Simulation summary

DFT (r2SCAN) predicts that In2Zr6ON (space group I4/mmm) has an indium electric field gradient (Vzz) of 2.32 ×10²¹ V/m², an In-site field-gradient asymmetry parameter of 0.00, an In quadrupolar coupling constant CQ (absolute value) of 43.2 MHz, a frequency of the uppermost In NQR line of 7.21 MHz, an oxygen electric field gradient (Vzz) of 3.50 ×10²¹ V/m² and an O-site field-gradient asymmetry parameter of 0.00.
DFT (r2SCAN) predicts that In5Cu3La2 (space group Ibam) has a lanthanum electric field gradient (Vzz) of 5.46 ×10²¹ V/m², a La-site field-gradient asymmetry parameter of 0.05, a La quadrupolar coupling constant CQ (absolute value) of 27.2 MHz and a frequency of the uppermost La NQR line of 5.83 MHz.
DFT (r2SCAN) gives NiCoW (space group Imm2) a nickel electric field gradient (Vzz) of 1.68 ×10²¹ V/m², a Ni-site field-gradient asymmetry parameter of 0.79, a Ni quadrupolar coupling constant CQ (absolute value) of 6.57 MHz and a frequency of the uppermost Ni NQR line of 3.61 MHz.
DFT (r2SCAN) predicts that La4RuZn2 (space group C2/m) has a ruthenium electric field gradient (Vzz) of 13.2 ×10²¹ V/m², a Ru-site field-gradient asymmetry parameter of 0.71, a Ru quadrupolar coupling constant CQ (absolute value) of 147 MHz, a frequency of the uppermost Ru NQR line of 40.9 MHz, a zinc electric field gradient (Vzz) of 3.03 ×10²¹ V/m² and a Zn-site field-gradient asymmetry parameter of 0.48.
DFT (r2SCAN) predicts that Co2Ni2Ir (space group C2/m) has a cobalt electric field gradient (Vzz) of -1.96 ×10²¹ V/m², a Co-site field-gradient asymmetry parameter of 0.72, a Co quadrupolar coupling constant CQ (absolute value) of 19.9 MHz, a frequency of the uppermost Co NQR line of 4.03 MHz, a nickel electric field gradient (Vzz) of 1.15 ×10²¹ V/m² and a Ni-site field-gradient asymmetry parameter of 0.42.
DFT (r2SCAN) predicts that MgCePN (space group R-3m) has a phosphorus electric field gradient (Vzz) of 1.76 ×10²¹ V/m², a P-site field-gradient asymmetry parameter of 0.00, a nitrogen electric field gradient (Vzz) of -0.64 ×10²¹ V/m², a N-site field-gradient asymmetry parameter of 0.00, a N quadrupolar coupling constant CQ (absolute value) of 0.316 MHz and a frequency of the uppermost N NQR line of 0.237 MHz.
DFT (r2SCAN) gives CuSc2Tm (space group Pnma) a scandium electric field gradient (Vzz) of 1.95 ×10²¹ V/m², a Sc-site field-gradient asymmetry parameter of 0.68, a Sc quadrupolar coupling constant CQ (absolute value) of 10.4 MHz, a frequency of the uppermost Sc NQR line of 2.11 MHz, a copper electric field gradient (Vzz) of 3.40 ×10²¹ V/m² and a Cu-site field-gradient asymmetry parameter of 0.21.
DFT (r2SCAN) gives Fe2Zr3Si3 (space group Cmcm) an iron electric field gradient (Vzz) of 1.23 ×10²¹ V/m² and a Fe-site field-gradient asymmetry parameter of 0.52.